First-principles data

Q: What does PBEsol ΔSCF on r2SCAN geometries give for P on In's site next to interstitial H in zinc-blende InP in F-43m (charge +1, atom: P with 3 P at 2.26 Å, part of the defect) (remark: such values missed their lab check, which had only other elements; one k-point can split like atoms by about 0.3 eV)?
A: The ΔBE(P 2p) vs. defect-free bulk is 1.90 eV.

Task: estimate the r2SCAN ΔSCF result for Zn on Ga's site next to a vacancy of P in zinc-blende GaP in F-43m (charge 0, atom: P with 1 Zn at 2.29 Å and 3 Ga at 2.34 to 2.36 Å, 2.3 Å from the defect) (remark: such values missed their lab check, which had only other elements; one k-point can split like atoms by about 0.3 eV).
Answer: ΔBE(P 2p) vs. defect-free bulk -0.26 eV, initial-state contribution to the P 2p core-level shift relative to the perfect crystal -0.29 eV and ΔE_B(P 2p) due to final-state effects (vs. the pristine host) 0.03 eV